bare TiN(100), reaction [C2F3O2]* + Ru(EtCp)2 → EtCp* + [C2F3O2]Ru(EtCp)* (Ru(EtCp)2 = bis(ethylcyclopentadienyl)ruthenium) at a full inhibitor layer of CF3COOH (bound by CF3COOH → C2O2F3* + ½ H2; 5.6 per nm²), less one molecule per cell,, 1.78 nm² cell
functional: optB88-vdW//r2SCAN+rVV10
remark: not checked against measurements; a lower path may exist; from a constrained structure, not a true saddle
energy of the transition state with respect to the separated reactants: 4.35 eV
energy barrier with respect to the adsorbed state: 5.24 eV

low quartz (silica), Ga at the Si position, charge +1, spin 1, about C1 symmetry, nucleus: O with 2 Si at 1.59 to 1.64 Å, 2.56 Å from the atom with the most spin
functional: HSE06 hybrid DFT
remark: HSE06, which gave the structure, may spread the hole too far
net p-electron spin within the atom's projector augmented-wave sphere: 0.041 electrons

Si (silicon), substitutional Nb, charge -1, 2 unpaired electrons, no free-carrier scattering, 1e20 defects/cm³
functional: HSE06 (partly with r2SCAN force constants) + T-matrix and Boltzmann transport
remark: the same calculation in r2SCAN missed its lab check on dopants that give free carriers; leaves out scattering by the defect's spin or reorientation; from a small supercell, whose images affect the defect strongly
mean defect scattering rate of 1 THz phonons: 0.43 ns⁻¹
mean defect scattering rate of 1.5 THz phonons: 3.4 ns⁻¹
mean defect scattering rate of 2 THz phonons: 57 ns⁻¹
mean defect scattering rate of 3 THz phonons: 83 ns⁻¹
mean defect scattering rate of 4 THz phonons: 200 ns⁻¹
mean defect scattering rate of 6 THz phonons: 130 ns⁻¹

amorphous Al2O3 with 7.2 OH per nm², reaction O-[C4H12NSi]* + MoF6 → O-MoF5* + [C4H12NSi]F at a full inhibitor layer of bis(dimethylamino)dimethylsilane (bound by SiMe2(NMe2)2 + H* → SiC4H12N* + C2H7N; 1.8 per nm²), less one molecule per cell,, 1.11 nm² cell, gas at 10 Pa
functional: transition-state theory on r2SCAN+rVV10
remark: not checked against measurements; from a constrained structure, not a true saddle; one patch of a glass that a learned potential made; the slab has a lower form; with estimated vibrations
log10 of the pre-exponential factor for the reaction from the adsorbed state in s⁻¹ at 400 °C: 13.2
log10 of the first-order rate constant for reaction of the adsorbed species, in s⁻¹, at 400 °C: 5.5